First-principles data

DFT (r2SCAN) run on Cs3RbTlAl3S8 [C2] finished: ρ = 3.34 g/cm³, E_hull (compound itself excluded from the hull) = 35 meV/atom, energy of cohesion = 3.78 eV atom⁻¹
r2SCAN+D4 run on Al(TeO3)(OH) [P21/m] finished: ρ = 4.72 g/cm³
r2SCAN+rVV10 run on (CH4)(S8)2 [P-4] finished: ρ = 1.86 g/cm³, E_hull (compound itself excluded from the hull) = 11 meV/atom, energy of cohesion = 3.21 eV atom⁻¹
DFT (r2SCAN) run on 3C-silicon carbide [F-43m] finished: ρ = 3.22 g/cm³, E_hull (compound itself excluded from the hull) = -299 meV/atom, energy of cohesion = 6.44 eV atom⁻¹ [experiment: density = 3.2 g/cm³ (cubic, 298 K), cohesive energy = 6.15 eV per atom (zincblende)]
DFT (r2SCAN) run on YVO4 [I41/amd] finished: ρ = 4.24 g/cm³, E_hull (compound itself excluded from the hull) = -200 meV/atom, energy of cohesion = 6.65 eV atom⁻¹ [experiment: density = 4.22 g/cm³ (298 K)]
DFT (r2SCAN) run on Ag3MgAl3S7 [R3] finished: ρ = 3.59 g/cm³, E_hull (compound itself excluded from the hull) = 63 meV/atom, energy of cohesion = 3.94 eV atom⁻¹
DFT (r2SCAN) run on PrRu2B2 [Fddd] finished: ρ = 8.11 g/cm³, E_hull (compound itself excluded from the hull) = -72 meV/atom, density of states at the Fermi level = 0.41 per eV per atom
DFT (r2SCAN) run on Ru4SeS7 [Pm] finished: ρ = 6.21 g/cm³, E_hull (compound itself excluded from the hull) = 44 meV/atom, energy of cohesion = 4.65 eV atom⁻¹
r2SCAN+rVV10 run on RbNbTeO6 [P-4m2] finished: ρ = 4.93 g/cm³, energy of cohesion = 5.11 eV atom⁻¹
DFT (r2SCAN) run on BeAl2C2 [P63/mmc] finished: ρ = 2.85 g/cm³, E_hull (compound itself excluded from the hull) = 132 meV/atom, energy of cohesion = 5.35 eV atom⁻¹
DFT (r2SCAN) run on Tm6RuTe2 [P-62m] finished: ρ = 9.93 g/cm³, E_hull (compound itself excluded from the hull) = -1 meV/atom, density of states at the Fermi level = 0.69 per eV per atom
DFT (r2SCAN) run on Na2Zr7N10 [C2/m] finished: ρ = 5.16 g/cm³, E_hull (compound itself excluded from the hull) = 50 meV/atom, energy of cohesion = 6.35 eV atom⁻¹